Computed values

InAl2P2Sb (space group Imm2) by PET-OMAD-S (machine-learned potential) -> Debye temperature from elastic constants 313.4 K
ordered Mg0.5Zn0.5Te (space group #115), (001) in-plane biaxial strain of -1.5% by DFT-LDA -> energy relative to the unstrained structure 2.378 meV/atom, mean in-plane stress σ_∥ (positive = tensile) -0.861 GPa
BaMgAu2Zn2 (space group P-3m1), on the lattice of BaMgAu2Al2 by GGA-PBEsol (remark: doubtful) -> intraband plasma frequency ω_p (E ∥ c) 2.205 eV, product of resistivity and electron mean free path along the c direction 48.19 10⁻¹⁶ Ω m²
NbRuSi (space group #187), (10-10) in-plane biaxial strain of +3% by rev-vdW-DF2 (remark: without LO-TO splitting) -> top zone-centre optical mode 371 1/cm
Be2HgS2Se (space group #160) by HISS+SOC -> average volume per atom 18.3 Å^3/atom
Zr3TaV4Ge4 (space group I4mm) by HSE -> calculated bandgap 0.00 eV
B2Ba3O12Ti3 (space group #189) by GGA-PBEsol -> average high-frequency dielectric constant 5.058, isotropically averaged refractive index n(λ → ∞) 2.249, extraordinary minus ordinary refractive index 0.187
Ir7Ti (space group #225) by MS-B86bl -> calculated bandgap 0.00 eV